RhPtGa<sub>2</sub> intermetallic (P4/mmm) / r²SCAN / unscreened free-electron (Drude) plasma energy 6.63 eV / minimum Drude plasma frequency over polarization directions 5.16 eV / first (lowest) plasmon energy 18.71 eV / solar absorptivity of the opaque material 41 % / luminous transmittance of a 10 nm thick film 32 % / spectral width of the indefinite-permittivity range 0.00 eV